First-principles data

MgSrF2 (magnesium strontium fluoride) (space group R-3m)
functional: PET-MAD-S 1.6 (machine-learned potential)
formation energy: -2.52 eV per atom

In6Te5S (space group Cm)
functional: DFT-LDA
remark: doubtful: it includes the strain energy of another functional's geometry
formation energy: -0.31 eV per atom

HgMnSeTe (space group P3m1)
functional: PET-OMat-S (machine-learned potential)
remark: not the ground state
formation energy: -0.21 eV per atom

In4SbAsBi2 (space group I-4)
functional: HSE06 hybrid DFT
formation energy: -0.17 eV per atom

Sc2NbB6 (scandium niobium boride) (space group P6/mmm)
functional: r2SCAN meta-GGA
formation energy: -0.96 eV per atom

CaAlAsO (space group P6_3mc)
functional: r2SCAN meta-GGA
formation energy: -2.08 eV per atom

Ti2RuMoN2 (titanium ruthenium molybdenum nitride) (space group Imm2)
functional: HSE06 hybrid DFT
formation energy: -0.85 eV per atom

Rb2SeCl4I2 (space group I4/m)
functional: DFT (PBEsol)
formation energy: -1.10 eV per atom

Ga4Sb3P (space group P-43m)
functional: PET-MAD-S 1.6 (machine-learned potential)
formation energy: -0.26 eV per atom

intermetallic Ca3AgSn2 (space group P4/mmm)
functional: DFT (PBEsol)
formation energy: -0.56 eV per atom

PbCd2Te3 (space group Pmn21)
functional: DFT (PBEsol)
formation energy: -0.29 eV per atom

Bi4Se4I3Cl (space group Cm)
functional: rVV10
formation energy: -0.63 eV per atom